- TeSe3O (P1), +2% biaxial strain in the (010) plane, other dimensions held: r²SCAN50 calculated energy gap 4.5 eV
- La2Au (Immm): GGA-PBEsol calculated energy gap 0.0 eV
- InGaSTe (Pm), +2% isotropic strain within the (001) plane: LDA calculated energy gap 0.9 eV
- Sn3As2Se5S (P1): HSE calculated energy gap 0.0 eV
- Zr2VGa3 (R-3m): HSE calculated energy gap 0.0 eV
- Zn2SeS (P-4m2), 1/1 superlattice: r²SCAN+D3(BJ) calculated energy gap 2.2 eV
- CuAu-ordered GaAlAs2, -0.75% isotropic strain within the (100) plane: HSE calculated energy gap 1.8 eV
- HfSnO4 (P2_1/m): DD-r²SCANH calculated energy gap 5.2 eV